DFT results

## bare GaAs(110) surface, surface Ga atom (bonded to 3 As, and to C of the adsorbate; 0.3 Å below the adsorbate-free surface's top heavy atom) beside intact adsorbed MgCp2, θ = 0.74 nm⁻²
PBEsol ΔSCF on r2SCAN+rVV10 geometries results
remark: its lab check passed, but had no case like this; partly dissociated, with a bond stretched by over 18%
binding energy offset of the gallium 2p3/2 photoemission peak from the substrate's own peak: -0.05 eV

## hydroxylated β-Ga2O3(010), with 5.8 terminal OH and 5.8 bridging OH per nm², surface Ga atom (bonded to 5 O, and to Cl of the adsorbate; 1.8 Å below the adsorbate-free surface's top heavy atom) beside the adsorbed product of the step O-H* + AlCl3 → O-AlCl2* + HCl, coverage 0.73 per nm²
r2SCAN ΔSCF on r2SCAN+rVV10 geometries results
remark: its lab check passed, but had no case like this; the product may have lower forms
binding energy offset of the gallium 2p3/2 photoemission peak from the substrate's own peak: 0.07 eV
initial-state component of the Ga 2p3/2 binding energy shift with respect to the substrate line: -0.03 eV
final-state contribution to the Ga 2p3/2 core-level shift relative to the substrate peak: 0.10 eV

## bare GaN(10-10) surface, surface Ga atom (bonded to H and 3 N; 0.2 Å above the adsorbate-free surface's top heavy atom) beside the adsorbed product of the step H2 → H* + H* (H2 dissociates at a bond to H), θ = 1.01 nm⁻²
HSE06 ΔSCF on r2SCAN+rVV10 geometries results
remark: its lab check passed, but had no case like this; the product may have lower forms
binding energy offset of the gallium 2p3/2 photoemission peak from the substrate's own peak: 0.27 eV

## bare In0.5Ga0.5As(110) surface, Ga atom (in C2H6Ga; bonded to 2 C, and to As of the surface) of reacted GaMe3 (split into C2H6Ga (on As) and CH3 (on Ga)), θ = 0.69 nm⁻²
HSE06 ΔSCF on r2SCAN+rVV10 geometries results
remark: its lab check passed, but had no case like this; the alloy is an ordered stand-in; other products may be lower
binding energy offset of the gallium 2p3/2 photoemission peak from the substrate's own peak: 0.50 eV